First-principles data

1. Bi4InTe7 (bismuth indium telluride) (P-3m1): r²SCAN+rVV10 ratio of the second-largest to the largest principal plasma energy 1, solar absorptance of a flat surface 40 %, daylight transmittance at a film thickness of 10 nm 8 %, localised surface plasmon Q factor (−ε_1/ε_2) for 633 nm light 0.00, R(633 nm) 58 %, polarization contrast in reflectance at 633 nm 4 points
2. Ag2MgGeTe4 (I-42m): hybrid DFT (HSE06) largest principal value of the lattice thermal conductivity tensor at 300 K (HSE06, phonon BTE) 1.48 W m-1 K-1, relative increase in HSE06 κ_ph at T = 300 K with all elements monoisotopic 1.17 %
3. KYO2 (potassium yttrium oxide) (R-3m): DFT (r2SCAN) B_0 89 GPa
4. intermetallic MgPt2 (Fd-3m), (211)-oriented surface: DFT (r2SCAN) γ_surf 1.34 J/m^2
5. TlTiTaO5 (thallium titanium tantalum oxide) (Pnma): r²SCANh volume per atom 14.4 Å³ per atom
6. LuMoO4 (lutetium molybdenum oxide) (P-1), window: 120 400: DFT (r2SCAN) Raman scattering efficiency of the strongest peak in the 120–400 cm⁻¹ range 451.9 10⁻⁹ per cm and steradian, total Raman scattering efficiency in the 120–400 cm⁻¹ range (excluding LO modes) 2341.6 10⁻⁹ per cm and steradian, Raman area ratio A_peak/A_total (strongest peak within 120–400 cm⁻¹ over full spectrum) 10 %, frequency of the highest optical mode at q = 0 neglecting LO–TO splitting 834 1/cm
7. intermetallic Sc3TiNi4 (P4/mmm): DFT (r2SCAN) shear elastic modulus 51 GPa, Young's modulus 135 GPa
8. Bi2MgO4 (C2/m): hybrid DFT (HSE06) computed E_g 3.23 eV